DFT results

formula; space group; system; theory; remark; result
InGaZnO4; P2/m; Li on Zn's site next to Zn on Ga's site, with its cations ordered, in its lowest form at each charge; HSE06; "the supercell may bias an open shell's anisotropy; its two charges lie on unlike sites or axes; it may have changed its form; a charge isn't stable at this strain; not checked against measurements"; defect level E(+1/0) − Ev, (001) biaxial strain of +2% -0.173 eV
amorphous InGaZnO_x (In/Ga/Zn molar ratio 1/1/2); -; 90 O atoms, quenched structure 1, no defects; r²SCAN; "not checked against measurements; a learned potential made the glass"; "average initial-state O 1s binding energy shift of the 6 atoms bonded to 2 Ga and 1 Zn, relative to the average over all O atoms 0.03 eV; average initial-state O 1s binding energy shift of the 5 atoms bonded to 1 Ga and 2 Zn, relative to the average over all O atoms -0.27 eV; average initial-state O 1s binding energy shift of the 4 atoms bonded to 1 Ga and 3 Zn, relative to the average over all O atoms 0.30 eV; average initial-state O 1s binding energy shift of the 3 atoms bonded to 2 In and 1 Ga, relative to the average over all O atoms -0.37 eV; mean initial-state O 1s BE shift from the all-site mean for the 7 sites with 2 In, 1 Ga and 1 Zn nearest neighbours 0.23 eV; average initial-state O 1s binding energy shift of the 3 atoms bonded to 2 In and 1 Zn, relative to the average over all O atoms -0.54 eV"
I adlayer on the Si-terminated NbSi₂(101̄2) surface; -; surface cell area 1.53 nm²; r2SCAN+rVV10//rev-vdW-DF2; "not checked against measurements; the surface itself rearranges; at best metastable in rev-vdW-DF2"; integral formation energy per adsorbate at 8.5 nm⁻², referred to gaseous I2 -1.15 eV
amorphous Si₃N₄ surface with 4.3 NH₂ nm⁻² and 4.3 NH nm⁻²; -; "reaction SiMe3(NHSiMe3) → hmds* + H* (by N-H scission, opening one of the surface's Si-N bonds; SiMe3(NHSiMe3) = hexamethyldisilazane), 10 Pa gas pressure, 1.16 nm² cell"; transition-state theory on HSE06-D3(BJ)//r2SCAN+rVV10; "r2SCAN+rVV10 missed its lab check on sticking probabilities; its edge-sharing tetrahedra may be unusually reactive; one patch of a glass that a learned potential made; the saddle covers only part of the step; the slab has a lower form; with estimated vibrations"; log10 of the surface reaction rate constant relative to the adsorbed state, k in s⁻¹, T = 250 °C -9.6